DFT results

gas-phase reaction Rh(Me-amd)(CO)2 → Rh(CO)2 + Me-amd, Me-amd: N,N'-dimethylacetamidinate by a collision-limit estimate on CCSD(T)//PBE0-D3(BJ) with Lindemann falloff (remark: not checked against measurements; the program warned about an electronic state) -> log10 of an upper bound on the rate constant in s⁻¹ (300 °C, in 100 Pa of N2) -17.5
gas-phase reaction Al(C2H5)2(dmap) → Al(CH3NCH2CH(CH3)O)(C2H5)2 + CH3, dmap: 1-dimethylamino-2-propoxide by a collision-limit estimate on ωB97M-V//PBE0-D3(BJ) with Lindemann falloff (remark: not checked against measurements) -> log10 of an upper bound on the rate constant in s⁻¹ (300 °C, in 100 Pa of N2) -9.9
gas-phase reaction CH3CH(CH3)NCHCHNH → CH3CHCH3 + NHCHCHN by a collision-limit estimate on r2SCAN-D4//PBE0-D3(BJ) with Lindemann falloff (remark: not checked against measurements) -> log10 of an upper bound on the rate constant in s⁻¹ (300 °C, in 100 Pa of N2) -5.7
the gas-phase reaction CH3CH2OH → CH3CHOH + H by a collision-limit estimate on CCSD(T)//PBE0-D3(BJ) with Lindemann falloff (remark: not checked against measurements) -> log10 of an upper bound on the rate constant in s⁻¹ (300 °C, in 100 Pa of N2) -18.8
gas-phase reaction Al(Me-amd)(CH3)2 → AlH(CH3)2 + CH3NC(CH3)NCH2, Me-amd: N,N'-dimethylacetamidinate by transition-state theory on PBE0-D3(BJ)//ωB97M-V with Lindemann falloff (remark: the same calculation in ωB97M-V missed its lab check on main-group rates; the saddle lies below the separated products; a bond opens before this saddle, over an unknown barrier) -> log10 of an upper bound on the rate constant in s⁻¹ (300 °C, in 100 Pa of N2) -10.4
gas-phase reaction CH3C(O)CHCCH2 → CH2CCHCO + CH3 by a collision-limit estimate on ωB97M(2)//PBE0-D3(BJ) with Lindemann falloff (remark: not checked against measurements) -> log10 of an upper bound on the rate constant in s⁻¹ (300 °C, in 100 Pa of N2) -14.2
the gas-phase reaction cyclo[C(CH(CH3)2)CH2CH2C(CH3)CHCH] → cyclo[C(CH3)CH2CH2C(CHCH3)CHCH] + CH3 by a collision-limit estimate on ωB97M-V//PBE0-D3(BJ) with Lindemann falloff (remark: not checked against measurements) -> log10 of an upper bound on the rate constant in s⁻¹ (300 °C, in 100 Pa of N2) -6.5
the gas-phase reaction Rh(CH2CHCHCH2)Cp → Rh(CH2CHCHCH2) + Cp by a collision-limit estimate on CCSD(T)//PBE0-D3(BJ) with Lindemann falloff (remark: not checked against measurements) -> log10 of an upper bound on the rate constant in s⁻¹ (300 °C, in 100 Pa of N2) -20.8
gas-phase reaction cyclo[CH(SiH3)CHCHCHCH] → Cp + SiH3 by a collision-limit estimate on ωB97M(2)//PBE0-D3(BJ) with Lindemann falloff (remark: not checked against measurements) -> log10 of an upper bound on the rate constant in s⁻¹ (300 °C, in 100 Pa of N2) -8.8
the gas-phase reaction Pt(CH3)2(CO)2 → Pt(CH3)(CO)2 + CH3 by a collision-limit estimate on ωB97M(2)//PBE0-D3(BJ) with Lindemann falloff (remark: not checked against measurements) -> log10 of an upper bound on the rate constant in s⁻¹ (300 °C, in 100 Pa of N2) -7.6
gas-phase reaction WOCl → WO + Cl by a collision-limit estimate on ωB97M(2)//PBE0-D3(BJ) with Lindemann falloff (remark: not checked against measurements; spin-orbit coupling is treated only roughly; a ground state's spin is unsure) -> log10 of an upper bound on the rate constant in s⁻¹ (300 °C, in 100 Pa of N2) -30.1
gas-phase reaction MoOCl3 → MoOCl2 + Cl by a collision-limit estimate on CCSD(T)//PBE0-D3(BJ) with Lindemann falloff (remark: not checked against measurements) -> log10 of an upper bound on the rate constant in s⁻¹ (300 °C, in 100 Pa of N2) -12.8
gas-phase reaction Cu(hfac)2 → Cu(hfac) + hfac, hfac: hexafluoroacetylacetonate by a collision-limit estimate on ωB97M(2)//PBE0-D3(BJ) with Lindemann falloff (remark: not checked against measurements) -> log10 of an upper bound on the rate constant in s⁻¹ (300 °C, in 100 Pa of N2) -4.8
the gas-phase reaction Zn(C2H5)(hfac) → Zn(hfac) + C2H5, hfac: hexafluoroacetylacetonate by a collision-limit estimate on ωB97M(2)//PBE0-D3(BJ) with Lindemann falloff (remark: not checked against measurements) -> log10 of an upper bound on the rate constant in s⁻¹ (300 °C, in 100 Pa of N2) -6.7
gas-phase reaction Ru(CH2CHCHCH2)(CO)3 → Ru(CO)3 + CH2CHCHCH2 by a collision-limit estimate on r2SCAN-D4//PBE0-D3(BJ) with Lindemann falloff (remark: not checked against measurements) -> log10 of an upper bound on the rate constant in s⁻¹ (300 °C, in 100 Pa of N2) -4.1
the gas-phase reaction HN(CH3)2 → CH3NHCH2 + H by a collision-limit estimate on ωB97M-V//PBE0-D3(BJ) with Lindemann falloff (remark: not checked against measurements) -> log10 of an upper bound on the rate constant in s⁻¹ (300 °C, in 100 Pa of N2) -17.4
gas-phase reaction MoOI3 → MoOI2 + I by a collision-limit estimate on CCSD(T)//PBE0-D3(BJ) with Lindemann falloff (remark: not checked against measurements) -> log10 of an upper bound on the rate constant in s⁻¹ (300 °C, in 100 Pa of N2) -4.2
the gas-phase reaction Al(N(CH3)2)Cl2 → Al(CH3NCH2)Cl2 + H by a collision-limit estimate on ωB97M(2)//PBE0-D3(BJ) with Lindemann falloff (remark: not checked against measurements) -> log10 of an upper bound on the rate constant in s⁻¹ (300 °C, in 100 Pa of N2) -17.2
gas-phase reaction AlH2(CH2CHCH2) → AlH(CH2CHCH2) + H by a collision-limit estimate on PBE0-D3(BJ) with Lindemann falloff (remark: not checked against measurements) -> log10 of an upper bound on the rate constant in s⁻¹ (300 °C, in 100 Pa of N2) -12.8
gas-phase reaction Al(N(CH3)2)I2 → Al(N(CH3)2)I + I by a collision-limit estimate on PBE0-D3(BJ) with Lindemann falloff (remark: not checked against measurements) -> log10 of an upper bound on the rate constant in s⁻¹ (300 °C, in 100 Pa of N2) -13.2
the gas-phase reaction CH3CH(CH3)NCCH2 → CH3CHCH3 + CH2CN by a collision-limit estimate on r2SCAN-D4//PBE0-D3(BJ) with Lindemann falloff (remark: not checked against measurements) -> log10 of an upper bound on the rate constant in s⁻¹ (300 °C, in 100 Pa of N2) 0.7
the gas-phase reaction CH2CHCHCCCH2 → CH2CCHCCCH2 + H by a collision-limit estimate on CCSD(T)//PBE0-D3(BJ) with Lindemann falloff (remark: not checked against measurements) -> log10 of an upper bound on the rate constant in s⁻¹ (300 °C, in 100 Pa of N2) -17.9
gas-phase reaction Ni(CO)4 → Ni(CO)3 + CO by a collision-limit estimate on ωB97M(2)//PBE0-D3(BJ) with Lindemann falloff (remark: not checked against measurements) -> log10 of an upper bound on the rate constant in s⁻¹ (300 °C, in 100 Pa of N2) 2.6
the gas-phase reaction Rh(acac)3 → Rh(acac)2(CH3) + CH3C(O)CHCO, acac: acetylacetonate by transition-state theory on ωB97M-V//PBE0-D3(BJ) with Lindemann falloff (remark: this method missed its lab check on main-group rates; a bond opens before this saddle, over an unknown barrier) -> log10 of an upper bound on the rate constant in s⁻¹ (300 °C, in 100 Pa of N2) -8.2
the gas-phase reaction SiBr3Cl → SiBr3 + Cl by a collision-limit estimate on CCSD(T)//PBE0-D3(BJ) with Lindemann falloff (remark: not checked against measurements) -> log10 of an upper bound on the rate constant in s⁻¹ (300 °C, in 100 Pa of N2) -22.9
the gas-phase reaction Al(CH3CH(CH2)CH3)2Br → Al(CH3CH(CH2)CH3)Br + CH3CH(CH2)CH3 by a collision-limit estimate on PBE0-D3(BJ) with Lindemann falloff (remark: not checked against measurements) -> log10 of an upper bound on the rate constant in s⁻¹ (300 °C, in 100 Pa of N2) -7.6
gas-phase reaction Ru(EtCp)(dmpd) → Ru(dmpd) + EtCp, dmpd: 2,4-dimethylpentadienyl by a collision-limit estimate on PBE0-D3(BJ) with Lindemann falloff (remark: not checked against measurements) -> log10 of an upper bound on the rate constant in s⁻¹ (300 °C, in 100 Pa of N2) -23.7
gas-phase reaction AlH2(MeCp) → AlH2 + MeCp by a collision-limit estimate on ωB97M(2)//PBE0-D3(BJ) with Lindemann falloff (remark: not checked against measurements) -> log10 of an upper bound on the rate constant in s⁻¹ (300 °C, in 100 Pa of N2) -11.9
gas-phase reaction WCl4 → WCl3 + Cl by a collision-limit estimate on CCSD(T)//PBE0-D3(BJ) with Lindemann falloff (remark: not checked against measurements) -> log10 of an upper bound on the rate constant in s⁻¹ (300 °C, in 100 Pa of N2) -16.2
gas-phase reaction RuCl2(CO)3 → RuCl2(CO)2 + CO by a collision-limit estimate on CCSD(T)//PBE0-D3(BJ) with Lindemann falloff (remark: not checked against measurements) -> log10 of an upper bound on the rate constant in s⁻¹ (300 °C, in 100 Pa of N2) 4.2
gas-phase reaction cyclo[C(CH(CH3)2)CH2CH2C(CH3)CHCH] → cyclo[C(CH(CH3)2)CHCH2C(CH3)CHCH] + H by a collision-limit estimate on ωB97M-V//PBE0-D3(BJ) with Lindemann falloff (remark: not checked against measurements) -> log10 of an upper bound on the rate constant in s⁻¹ (300 °C, in 100 Pa of N2) -12.0
gas-phase reaction Al(CH3CH(CH3)O)Cl2 → Al(CH3CH(CH3)O)Cl + Cl by a collision-limit estimate on ωB97M(2)//PBE0-D3(BJ) with Lindemann falloff (remark: not checked against measurements) -> log10 of an upper bound on the rate constant in s⁻¹ (300 °C, in 100 Pa of N2) -27.2